DFT results

Task: estimate the PBE result for W₃MoSi₈ in Cmmm.
Answer: energy of formation -0.37 eV/atom

Q: What does PBEsol give for CoCu(112̄0) in P6̄m2 (4.9 Å film) (remark: doubtful)?
A: The spin polarisation near the Fermi level is -66.63 %.